tetragonal TiAl (space group P4/mmm), random distribution of interstitial carbon, defect-to-lattice-site ratio 5.9:100; PBEsol; root-mean-square displacement of the atoms from their lattice sites 0.06 Å; largest principal strain against the perfect crystal at equal volume (in any cell, uncertain by up to 2 points) 2.3 %; mean number of Al neighbors of an interstitial 2; mean number of Ti neighbors of an interstitial 4